{"compound": "process e⁻ + Co(CO)₂(NO) → Co(CO)₂ + NO⁻ (dissociative attachment, gas phase)", "method": "PBE0-D3(BJ)//ωB97X-D3(BJ)", "remark": "not checked against measurements; the double hybrid and the other functionals disagree", "thermodynamic threshold (T = 0 K) [eV]": 1.60}
{"compound": "gas-phase ion-pair formation e⁻ + GeCl3(NEtMe) → GeCl2(NEtMe)⁺ + Cl⁻ + e⁻", "method": "PBE0-D3(BJ)//ωB97X-D3(BJ)", "remark": "not checked against measurements", "thermodynamic threshold (T = 0 K) [eV]": 7.50}
{"compound": "a Si dangling bond (backed by three Si) near the interface of SiO2 on Si0.75Ge0.25(001) strained to Si", "system": "0.8 Å into the Si0.75Ge0.25 from interface 2, total charge 0, reaction: Si-H → bare Si + H on a nearby anion", "method": "r2SCAN", "remark": "one path at one site in one model; the end is hardly a minimum; only H's modes are counted, with one too many at the saddle; the same calculation in HSE06 missed its lab check", "ΔZPE of the forward barrier for H [eV]": -0.028, "ΔE_ZPE‡ (forward, D) [eV]": -0.020, "ZPVE correction to the reverse reaction barrier with H [eV]": -0.084, "change in reverse barrier height due to zero-point energy, D case [eV]": -0.059, "zero-point energy contribution to ΔE of reaction, with hydrogen [eV]": 0.056, "zero-point energy contribution to ΔE of reaction, with deuterium [eV]": 0.040}
{"compound": "gas-phase reaction Ga(Me-amd)3 → Ga(Me-amd)2 + Me-amd", "system": "Me-amd: N,N'-dimethylacetamidinato", "method": "a collision-limit estimate on r2SCAN-D4//PBE0-D3(BJ)", "remark": "not checked against measurements", "maximum possible log10 k∞ at 200 °C, k∞ in s⁻¹": -16.4, "maximum possible log10 k∞ at 300 °C, k∞ in s⁻¹": -9.9, "maximum possible log10 k∞ at 400 °C, k∞ in s⁻¹": -5.3}
{"compound": "otherwise H-covered Si(001)-2×1, strained by −3.0% in its plane", "system": "reaction Cl* + H* → HCl(g) (recombinative desorption; both atoms leave one Si atom) with both atoms from the first of two neighbouring top atoms that aren't dimerised (SiH-Cl and SiH-H), 2.22 nm² cell", "method": "ωB97M-V//r2SCAN+rVV10 with a CCSD(T) cluster correction", "remark": "r2SCAN+rVV10 missed its lab check on barriers", "barrier height [eV]": 2.89, "reverse barrier height with respect to the products in their adsorbed state [eV]": 0.63}
{"compound": "aqueous reaction Si(OH)₂NH(SiH₂NH) (ring cluster model of silicon nitride) + OH⁻ with Si–N cleavage at Si(OH)₂-NH", "system": "3 further explicit waters, etchant at 1 mol/L, associative path", "method": "ωB97M-V/SMD//B3LYP-D4", "remark": "this method missed its lab check", "relative Gibbs energy of the pre-reactive complex (25 °C, separated reactants as zero) [kJ/mol]": -0.7, "ΔG‡(TS1) vs. separated reactants (Si–O formation, 25 °C) [kJ/mol]": 41.2, "ΔG of the adduct intermediate with respect to the separate reactants at 25 °C [kJ/mol]": -4.3, "free energy of the product complex with respect to the isolated reactants at 25 °C [kJ/mol]": -107.5}
{"compound": "Hf(OtBu)4 adsorbed on bare Cu(111)", "system": "coverage 0.67 per nm², intact", "method": "r2SCAN+rVV10", "shortest Hf-Cu bond length between adsorbate and surface [Å]": 2.94, "shortest O-Cu bond length between adsorbate and surface [Å]": 2.05, "maximum change in Hf–O bond length upon adsorption [Å]": 0.191, "maximum change in C–O bond length upon adsorption [Å]": 0.036, "maximum change in C–H bond length upon adsorption [Å]": 0.012}
{"compound": "(011)-twinned MnP-type NiSi with Si replaced by B at the twin boundary", "system": "3.01 solute atoms per nm²", "method": "r2SCAN + Landauer transport", "remark": "this method missed its lab check on pure metals' clean boundaries; may not be converged", "RA_doped − RA_clean [fΩ m²]": 0.060, "specific resistance [fΩ m²]": 1.90, "mean reflection coefficient for electrons [%]": 51.7, "G/A (Landauer) [×10¹⁵ S/m²]": 0.2722}
{"compound": "monoclinic (P21/c) HfO2 with La on 12.5% of the cation sites and compensating vacancies on 3.12% of the O sites", "system": "clamped to the polar phase's (111) plane at +2% biaxial strain, in its own lowest orientation, one quasi-random Hf28La4O62 cell", "method": "r2SCAN+rVV10", "effective coordination number (ECN) of La": 6.5, "average bond length of La [Å]": 2.393, "effective coordination number (ECN) of Hf": 6.4, "average bond length of Hf [Å]": 2.119, "effective coordination number (ECN) of O": 3.2, "average bond length of O [Å]": 2.130}
{"compound": "Ru", "space_group": "P6₃/mmc, #194", "system": "Pᵢ defect, most stable site, P next to 6 Ru, P taken from P2 gas", "method": "r2SCAN+rVV10 on rescaled r2SCAN geometries", "remark": "not checked against measurements; the small cell strains the interstitial, raising its energy", "solution energy without ZPE correction [eV]": 2.35, "solution energy with zero-point vibrational energy (ZPVE) evaluated at the r2SCAN level [eV]": 2.41}
{"compound": "3C-CSi", "space_group": "F4̄3m, #216", "system": "Naᵢ defect, with the pure elements as reservoirs", "method": "rev-vdW-DF2 with HSE06 band edges", "remark": "a lower state may be missing; not checked against measurements", "formation energy with the Fermi level at midgap [eV]": 6.38, "most stable charge state with the Fermi level at midgap [e]": 1}
{"compound": "clean RuO₂(110)", "system": "aniline adsorbed, 1.18 nm² cell", "method": "transition-state theory on r2SCAN+rVV10", "remark": "r2SCAN+rVV10's magnetism here may be an artefact", "Arrhenius E_des for intact molecular desorption at 250 °C [eV]": 2.37, "log10 of the desorption prefactor of the molecularly adsorbed species in s⁻¹ at 250 °C": 18.6, "log10(k_des/s⁻¹) for molecular desorption at 150 °C": -9.6, "log10(k_des/s⁻¹) for molecular desorption at 250 °C": -4.2, "log10(k_des/s⁻¹) for molecular desorption at 350 °C": -0.6, "log10(k_des/s⁻¹) for molecular desorption at 450 °C": 2.1}
{"compound": "gaseous SiMe3(OEt)", "system": "name: ethoxytrimethylsilane", "method": "binary-encounter-Bethe (BEB) theory on Hartree-Fock orbitals with an ωB97M-V threshold", "remark": "not checked against measurements", "electron collisional ionisation rate coefficient in a Maxwellian plasma with kT_e = 2 eV [m³/s]": 2.7e-16, "electron collisional ionisation rate coefficient in a Maxwellian plasma with kT_e = 3 eV [m³/s]": 2.6e-15, "electron collisional ionisation rate coefficient in a Maxwellian plasma with kT_e = 5 eV [m³/s]": 1.9e-14, "electron collisional ionisation rate coefficient in a Maxwellian plasma with kT_e = 10 eV [m³/s]": 1.1e-13}
{"compound": "second intermediate in the aqueous cleavage of the Si-O bond of Si(OH)2(O⁻)-OSiH3 (a cluster model of SiO2 in an alkali) by acid hydrolysis with H3O⁺", "system": "3 further explicit waters, etchant at 1 mol/L, associative path; at this point: adduct", "method": "B3LYP-D4/C-PCM", "interatomic distance r(Si-O) for the bond to the departing group [Å]": 1.758}
{"compound": "Mo", "space_group": "Im3̄m, #229", "system": "unsupported (100) film with a thickness of 1.1 nm, made, 7 atomic layers, with 10.1 H atoms/nm² adsorbed in an ordered layer on the top face, 300 K, current along [011]", "method": "PBEsol on rescaled r2SCAN geometries", "remark": "not checked against measurements", "ballistic conductance per unit width G/W [G₀/nm]": 13.1, "area-specific ballistic conductance G_bal/A [×10¹⁵ S/m²]": 0.925, "ballistic conductance per unit area normalised by its bulk value": 0.749, "CRTA conductivity divided by the bulk value at identical τ": 0.370}
{"compound": "gas-phase reaction TeO(OH)⁻ → TeO + OH⁻", "method": "ωB97M-V//ωB97X-D3(BJ)", "remark": "not checked against measurements", "0 K dissociation energy [eV]": 2.71}
{"compound": "amorphous TiO₂ with 4.1 OH per 100 Å² of surface", "system": "bis(ethylcyclopentadienyl)ruthenium adsorbed on a full inhibitor layer of (dimethylamino)trimethylsilane (bound by SiMe3(NMe2) + H* → SiC3H9* + C2H7N; 3.4 per nm²), less one molecule per cell,, 1.46 nm² cell", "method": "rev-vdW-DF2//r2SCAN+rVV10", "remark": "not checked against measurements; one patch of a glass that a learned potential made", "adsorption energy for molecular (undissociated) adsorption, negative if favourable [eV]": -0.89}
{"compound": "borophosphosilicate glass with three B and two P to 14 Si (modelled as Si28B6P4O75)", "system": "one He atom, at one cell's bottleneck, in a ring of 5 Si, 3 B, 1 P and 9 O atoms, centred 1.91 Å from the nearest atom of the undisturbed glass, closest contact He to B 2.22 Å", "method": "rev-vdW-DF2 on r2SCAN+rVV10 geometries", "remark": "not checked against measurements; the glass is a bond-switching model", "energy barrier for permeation from the gas phase to the highest saddle point on the most favourable path through the glass [eV]": 0.40, "bottleneck energy of the easiest diffusion path through the glass, relative to the most stable site [eV]": 0.47}
{"compound": "amorphous indium gallium zinc oxide with an atomic ratio of In:Ga:Zn = 2:1:2", "system": "O vacancy (charge +1; the missing O was bonded to 3 In and 1 Zn; nearest metals In at 2.0 Å, Zn at 2.1 Å, In at 2.2 Å, In at 2.6 Å and Zn at 3.6 Å)", "method": "r2SCAN", "remark": "not checked against measurements; a learned potential made the glass; this form is never the stable one in HSE06", "square root of the second central moment of the full EPR spectrum due to In, Ga and H hyperfine interactions [mT]": 361.9, "rms width of the whole ESR spectrum from In, Ga and H hyperfine coupling with the dominant nucleus omitted [mT]": 12.8, "PR_spin (fraction of cell, ≈160 atoms)": 0.047}
{"compound": "fifth transition state in the aqueous cleavage of the Si-N bond of Si(NH2)2(OH)-NHSiH3 (a cluster model of silicon nitride) by F⁻ with NH4⁺", "system": "3 further explicit waters, etchant at 1 mol/L, its parts already together, associative path; at this point: Si-N breaks", "method": "B3LYP-D4/C-PCM", "interatomic distance r(Si-N) for the bond to the departing group [Å]": 2.459, "imaginary frequency magnitude [1/cm]": 161}
{"compound": "indium gallium oxide (amorphous, 1 In per 5 Ga)", "system": "O atom (bonded to 2 In and 1 Ga; 3.09 Å from the defect) at interstitial H (charge -1; as H on metal; nearest metals Ga at 1.7 Å, In at 2.0 Å, Ga at 3.1 Å, Ga at 3.2 Å and Ga at 3.2 Å)", "method": "HSE06 on r2SCAN geometries", "remark": "such values missed their lab check; a learned potential made the glass; usually not the lowest form at this charge; includes a lasting rearrangement of the glass", "C_Q(¹⁷O) [MHz]": 5.58}
{"compound": "amorphous indium gallium zinc oxide with an atomic ratio of In:Ga:Zn = 1:4:1", "system": "Ga atom (bonded to 4 O; 3.26 Å from the defect) at interstitial H (charge -1; as a hydroxyl; nearest metals Ga at 2.4 Å, Zn at 2.5 Å, Zn at 2.5 Å, Ga at 2.8 Å and In at 3.0 Å)", "method": "r2SCAN", "remark": "such values missed their lab check; a learned potential made the glass; it may ionize in a larger cell; metals trap two of the electrons, and in HSE06 such forms are almost never as stable as charge +1", "⁷¹Ga quadrupole coupling C_Q (eQV_zz/h) [MHz]": 24.2, "asymmetry parameter η of the electric field gradient tensor": 0.60}
{"compound": "amorphous indium gallium zinc oxide with an atomic ratio of In:Ga:Zn = 3:1:2", "system": "Zn atom (bonded to 4 O at 1.92 to 2.03 Å), defect-free, quenched sample 7", "method": "LAK on r2SCAN geometries", "remark": "such values missed their lab check; a learned potential made the glass", "⁶⁷Zn NQCC (C_Q) [MHz]": 18.5}
{"compound": "gas-phase dissociative electron attachment e⁻ + InMe2(CH2SiMe3) → InMe(CH2SiMe3) + CH3⁻", "method": "B2GP-PLYP-D3(BJ)//ωB97X-D3(BJ)", "remark": "not checked against measurements", "thermodynamic threshold (T = 0 K) [eV]": 2.68}